First-principles data

According to rev-vdW-DF2, the band of the O-H stretch of OH bonded to Hf and Zr (one mode per cell) at the reacting site after the step Zr-O-H* + HfCl4 → Zr-O-HfCl3* + HCl (earlier: ZrCl4 binds at O-H and loses Cl as HCl, then H2O replaces the grafted group's Cl with OH, releasing HCl (three times)) on α-cristobalite SiO₂(101) surface with 4.9 single silanol groups per nm² (1.6 nm² cell) (remark: not checked against measurements; the product may have lower forms) has an infrared band strength per cell for out-of-plane polarisation of 0.8 km/mol. At the ωB97M-V/C-PCM//B3LYP-D4 level, NH₃-assisted hydrolysis of the Si–N bond in the silicon nitride cluster model SiH(OH)₂-NHSiH₃ in aqueous solution (3 further explicit waters, etchant at 1 mol/L, associative path) (remark: this method missed its lab check; in ωB97M-V/SMD it lies below a neighboring minimum, so is no barrier from that side) shows a ΔG(separated reactants → Si-N cleavage TS3) at 25 °C of 26.6 kJ/mol. At the r²SCAN+rVV10 on r²SCAN geometries level, amorphous HfAl₂O₅ with one added Ti atom (charge +2, Fermi level at mid-gap, mean over cells' lowest sites) (remark: not checked against measurements; a learned potential made the glass; the glass settled further in some cells) shows an E_sol (ref. bulk Ti) of -1.55 eV and an incorporation energy relative to an isolated Ti atom of -6.43 eV. According to rev-vdW-DF2, the reaction 5 Ti(CH3)2Cp2(g) + 9 SiH2Cl2(g) → Ti5Si3(s) + 10 CpH(g) + 6 SiHCl3(g) + 10/3 CH3CH2CH3(g) + 8/3 H2(g) (remark: this method missed its lab check, putting depositions too far uphill) has an E_elec(products) − E_elec(reactants) of 0.16 eV, a ΔG_rxn (200 °C, each gas at 1 bar) of -4.91 eV, a ΔG_rxn (300 °C, each gas at 1 bar) of -5.99 eV and a ΔG_rxn (400 °C, each gas at 1 bar) of -7.04 eV. According to RPBE//r²SCAN+rVV10, the etch step (*Cl)3(*O)(*OH)HfCl → the surface without it + HfCl4(g) (HfCl4 leaving; once the site has reacted with 4 HCl) on bare (001) surface of monoclinic HfO₂ (1.06 nm² cell) (remark: not checked against measurements; a lower path may exist; it's only for a move to another site; the saddle may be that of another motion; the surface is metastable, as it has a lower form) has an E_act relative to an intermediate state of 0.52 eV. At the PBE0-D3(BJ) on r²SCAN+rVV10 geometries level, the reaction Te-O + HF → Te-F + H-O of one molecule with one Te-O bond in TeO₂ (amorphous) (at one 1.89 Å bond picked for a low transition state, with the attacked Te bonded to 4 O, and the leaving O to 2 Te at an angle of 107° to the bond) (remark: barely checked against measurements; a learned potential made the glass; probably about 0.2 eV too low, to judge by coupled cluster on molecules; the highest of 3 saddles) shows an energy of the activated complex relative to the free gas and the bare glass of -0.14 eV and an activation energy Ea from the lowest-energy pre-reaction state at the bond of 0.61 eV. At the r²SCAN+rVV10 level, Hf₀.₅Zr₀.₅O₂ (polar orthorhombic Pca2₁) doped with Be on 3.12% of the cation sublattice and charge-balanced by vacancies on 1.56% of O sites (clamped to the polar phase's (111) plane at 0% biaxial strain, in its own lowest orientation, one quasi-random Zr16Hf15BeO63 cell) shows an average volume per cation of 33.58 Å^3 and an average in-plane normal stress, (σ1 + σ2)/2, tension positive of 0.3 GPa. At the HSE06 on r²SCAN geometries level, a Ga atom (bonded to 4 O; 3.53 Å from the defect) at an O vacancy holding one H (charge -1; as H on metal; the missing O was bonded to 2 Ga and 1 Zn; nearest metals Ga at 1.6 Å, Zn at 2.0 Å, Ga at 2.9 Å, Zn at 3.0 Å and Zn at 3.3 Å) in amorphous Ga-Zn oxide (Ga:Zn = 1:5) (remark: such values missed their lab check; a learned potential made the glass; metals trap two of the electrons, and in HSE06 such forms are almost never as stable as charge +1) shows a gallium-71 quadrupolar coupling C_Q of -18.1 MHz. At the r²SCAN on HSE06 geometries level, a native C interstitial complexed with a Sc dopant on a Si site in 4H-SiC (space group P6₃mc) (4H polytype, charge -2, spin 1/2, on the quasi-cubic site of Si, about Cs symmetry, nucleus: Sc with 5 C at 2.09 to 2.17 Å, part of the defect, 2.09 Å from the atom with the most spin) shows a net unpaired spin inside the atomic Voronoi polyhedron of 0.124 electrons. According to HSE06-D3(BJ)//r²SCAN+rVV10, the reaction Si* + F* + iPrOH(g) → Si(OiPr)* + HF(g) at a top Si atom (originally bonded to 3 N and 1 F) on β-Si₃N₄(0001) with F and NH coverages of 6.0 and 6.0 nm⁻², respectively (1.50 nm² cell) (remark: not checked against measurements) has an energy change on ligand uptake of 0.14 eV. At the r²SCAN+rVV10 level, the reaction Si-Si + H2 → Si-H + H-Si of one molecule with one Si-Si bond in amorphous Si₄₀O₇₀ (SiOₓ, x = 1.75) (at one 2.37 Å bond picked for a low transition state and for a low product, with the attacked Si bonded to 3 O and 1 Si, and the leaving Si to 3 O and 1 Si at angles of 107°, 110° and 112° to the bond, in the product) (remark: the glass is a bond-switching model) shows a QTAIM charge of the attacked Si center of 3.13 e, a net atomic charge of the leaving Si from Bader analysis of 3.13 e, an atoms-in-molecules (AIM) net charge of the molecule's attacking hydrogen of -0.67 e and a Bader charge on the transferred H atom of -0.68 e. According to optB88-vdW//rev-vdW-DF2, Rh(acac)(CO)₂* → Rh(CO)₂* + acac* on Rh(100) (acac: acetylacetonate) (remark: this method puts whole depositions too far uphill) has a reaction energy with each species adsorbed separately of 0.14 eV. At the r2SCAN level, an I dopant on an As site in ordered AlSb₀.₁₂₅As₀.₈₇₅ (space group F4̄3m) (an ordered alloy, on the 4b site with 4 Al neighbours at a mean 2.48 Å) shows an unpaired-electron count n_unp at a net charge of +2 of 0.0, an unpaired-electron count n_unp at a net charge of +1 of 1, an unpaired-electron count n_unp at a net charge of 0 of 0.0 and an on-site magnetic moment of I in the +1 charge state, integrated over the PAW sphere of 0.00 Bohr magnetons. According to HSE06 on r²SCAN geometries, an O atom (bonded to 4 In; 3.71 Å from the defect) at an O vacancy holding one H (charge -1; as H on metal; the missing O was bonded to 3 In; nearest metals In at 1.7 Å, In at 1.9 Å, In at 2.2 Å, In at 3.3 Å and In at 3.7 Å) in a-In₂O₃ (remark: such values missed their lab check; a learned potential made the glass; the structure isn't a minimum in HSE06; it may ionize in a larger cell; metals trap two of the electrons, and in HSE06 such forms are almost never as stable as charge +1) has a ¹⁷O quadrupole coupling constant (C_Q) of 2.71 MHz. According to DD-RSH-CAM, a B dopant on a P site in ordered In₀.₂₅Al₀.₇₅P (space group P4̄3m) (an ordered alloy) has a nearest-neighbour B–P distance, charge state +4 of 2.04 Å, a displacement of B from the lattice site in charge state +4 of 2.04 Å, a nearest-neighbour B–Al distance, charge state +1 of 2.32 Å, a displacement of B from the lattice site in charge state +1 of 0.06 Å, a nearest-neighbour B–Al distance, charge state 0 of 2.18 Å and a displacement of B from the lattice site in charge state 0 of 0.08 Å. According to r²SCAN on r²SCAN+rVV10 geometries, a Sn atom (in C5H14NOSn; bonded to O, C and N, and to 2 O of the surface) of the adsorbed product of the step O-Sn(iPr)(NMe2)2* + H2O → O-Sn(iPr)(NMe2)(OH)* + HNMe2 (earlier: Sn(iPr)(NMe2)3 binds at O-H and loses NMe2 as HNMe2) on ZnO(0001) (wurtzite, hydroxylated, 5.6 bridging OH/nm²) (coverage 0.92 per nm²) (remark: the slab has an unscreened polarization field; the product may have lower forms) has a ground-state Bader charge of Sn of 2.11 e, an atoms-in-molecules (AIM) charge on Sn with the core vacancy present and its charge counted of 2.30 e and a Bader electron gain ΔN of the adsorbate in response to core ionization (overestimates the transferred charge) of 0.37.